Computed values

BIr$_6$Zr$_2$(111) slab [Fm$\bar{3}$m, No. 225], t$_{film}$ = 18.6 Å by r²SCAN => mean distance to the nearest neighbour 2.246 Å, distance between the film's outermost nuclei 16.31 Å, shortest distance between two atoms 2.055 Å
Cu$_2$Nb [P6/mmm, No. 191] by r²SCAN => volume 13.5 Å³/atom